Simulation summary

Task: estimate the r2SCAN on HSE06 geometries result for Nb on Zr's site next to a vacancy of O in monoclinic ZrO2 (P21/c) (charge 0, spin 1/2, on the O site with 4 Zr at a mean 2.21 Å, about C1 symmetry, nucleus: Zr with 6 O at 2.07 to 2.22 Å, 3.39 Å from the atom with the most spin).
Answer: net spin on the atom (in its Voronoi cell) -0.002 electrons

Q: What does PBEsol on HSE06 geometries give for a Ga dangling bond (backed by three N) with added OH (charge 0; 0.2 Å into the amorphous Al2SiO5 from the interface at the Ga face (0001) of GaN; nearest its centre are O at 0.6 Å, H at 1.0 Å and Ga at 1.4 Å) in a stack of Al2SiO5 on GaN(0001) (remark: atoms' shifts narrowly missed their lab check; one small model of the interface)?
A: The initial-state N 1s binding-energy shift caused by the defect (one atom 2.8 Å from the defect's centre) is 0.23 eV, the initial-state O 1s binding-energy shift caused by the defect (one atom 2.9 Å from the defect's centre) is -0.31 eV, the initial-state Ga 2p binding-energy shift caused by the defect (one atom 3.0 Å from the defect's centre) is -0.07 eV, the initial-state N 1s binding-energy shift caused by the defect (one atom 3.0 Å from the defect's centre) is 0.22 eV, the initial-state O 1s binding-energy shift caused by the defect (one atom 3.1 Å from the defect's centre) is 0.53 eV and the initial-state O 1s binding-energy shift caused by the defect (one atom 3.2 Å from the defect's centre, the lower in value of 2 sorts there) is -0.15 eV.

Q: What does PBEsol ΔSCF on r2SCAN+rVV10 geometries give for a Cl atom (in Cl4Mo; bonded to Mo; Cl-Mo 2.25 Å) of the adsorbed product of the step MoCl5 → MoCl4* + Cl* on uncovered (111) face of gold (adsorption density 0.86 nm⁻²) (remark: its lab check passed, but had no case like this; the real surface's full reconstruction is left out; the product may have lower forms)?
A: The core-level Cl 2p3/2 binding energy (from the Fermi level, calibrated to one measured line) is 197.84 eV.

Q: What does RPBE//rev-vdW-DF2 give for *CH3CH2OH → *CH2CH2OH + *H on CH2CHCH2*-precovered Ir(111), 2.9 CH2CHCH2* nm⁻² (A = 1.03 nm²)?
A: The reverse activation barrier from the separately adsorbed products is 0.80 eV.

Task: estimate the DFT (PBEsol) result for a random distribution of I on the W sublattice of W (Im-3m, cubic) (N_defects/N_sites = 3.0/100).
Answer: density of states at the Fermi level 0.46 states/(eV atom)

Task: estimate the ωB97M-V/C-PCM//B3LYP-D4 result for the aqueous cleavage of the Si-O bond of Si(CH3)(OH)2-OSi(OH)3 (a cluster model of a low-k organosilicate) by HF with HCl (3 further explicit waters, etchant at 1 mol/L, its parts already together, associative path) (remark: this method missed its lab check).
Answer: Gibbs energy of the reactant complex relative to the separated reactants (25 °C) 9.4 kJ/mol, Gibbs energy of the first transition state relative to the separated reactants (Si-F forms and 2 H transfers, 25 °C) 41.0 kJ/mol, Gibbs energy of the first intermediate relative to the separated reactants (adduct, 25 °C) 30.9 kJ/mol, Gibbs energy of the second transition state relative to the separated reactants (H transfer, 25 °C) 42.8 kJ/mol, Gibbs energy of the second intermediate relative to the separated reactants (adduct, 25 °C) 32.3 kJ/mol and Gibbs energy of the product complex relative to the separated reactants (25 °C) -2.4 kJ/mol

Q: What does r2SCAN on HSE06 geometries give for Y on Hf's site next to interstitial Cu in monoclinic HfO2 (P21/c) (charge -1, spin 1/2, about C1 symmetry, nucleus: O with 4 Hf at 2.10 to 2.32 Å, 2.88 Å from the atom with the most spin) (remark: this charge is never the stable one)?
A: The quadrupole coupling eQVzz/h of ¹⁷O is -0.54 MHz and the net spin on the atom (in its Voronoi cell) is 0.064 electrons.

Task: estimate the ωB97X-D3(BJ) result for the gas-phase abstraction Cu(dmap)2 + CH3 → Cu(CH3N(CH3)CHCH(CH3)O)(dmap) + CH4 (dmap: 1-dimethylamino-2-propoxide).
Answer: C-H distance (reacting bond in the first reactant) 1.10 Å, C-H Mayer bond order (reacting bond in the first reactant) 0.90, Hirshfeld charge on the Cu in the first reactant 0.57 e and Hirshfeld charge on the C at the reaction site in the first reactant -0.04 e

Task: estimate the HSE06 on r2SCAN geometries result for N on Si's site at the C core of the basal 30° Shockley partial in SiC (P63mc) (4H polytype, Burgers vector 1/3⟨1-100⟩, line along ⟨11-20⟩, glide plane (0001), core structure: glide set, with its core atoms paired along the line, one defect per 12.3 Å of line) (remark: the same calculation in r2SCAN missed its lab check in Si).
Answer: binding energy to the dislocation (positive if they attract, Fermi level at mid-gap, charge 0 at the core and +1 in the bulk) 1.57 eV, binding energy to the dislocation (positive if they attract, charge +1) 0.93 eV, binding energy to the dislocation (positive if they attract, charge 0) 1.84 eV and binding energy to the dislocation (positive if they attract, charge -1) 1.92 eV

Q: What does ωB97M-V//ωB97X-D3(BJ) give for the gas-phase oxidative addition WCp2 + HF → WHCp2F (remark: this method missed its lab check on activation energies; strong spin-orbit coupling is left out)?
A: The activation enthalpy at 298 K (from separated reactants, triplet path) is 62.6 kJ/mol.

Task: estimate the r2SCAN+rVV10 result for the band of the Si-O stretch of OH bonded to Hf and Si (one mode per cell) at the reacting site after the step O-H* + Hf(NEtMe)4 → O-Hf(NEtMe)3* + HNEtMe on α-cristobalite SiO2(101) slab bearing 4.9 single silanols (≡Si-OH) per square nanometer of surface (simulation cell of 1.6 nm²) (remark: the product may have lower forms).
Answer: mean length of the stretching bonds 1.649 Å, Cartesian force constant between the bond's two atoms (along the bond) 22.5 eV/Å² and share of the named motion in the band 80 %

Q: What does HSE06 hybrid DFT give for a substitutional Ir impurity at the In site (Ir(In)) in bixbyite In2O3 (charge +1, spin 1/2, on the In site with 6 O at a mean 2.18 Å, about Ci symmetry, nucleus: In with 6 O at 2.11 to 2.29 Å, 3.35 Å from the atom with the most spin, mean of 2 alike) (remark: the isotropic part lacks core polarization)?
A: The isotropic ¹¹⁵In hyperfine coupling a is 151 MHz and the axial ¹¹⁵In hyperfine coupling b (A∥ = a + 2b) is 7.20 MHz.